SrBe2Si2O7 (space group Pmn21)
functional: r²SCAN + SOC
SOC-induced valence-band spin splitting: 0.00 meV
conduction-band spin splitting Δ_c: 0.00 meV

K2TiSi3O9·H2O (space group No. 19)
functional: r²SCAN + SOC
SOC-induced valence-band spin splitting: 3 meV
conduction-band spin splitting Δ_c: 0.00 meV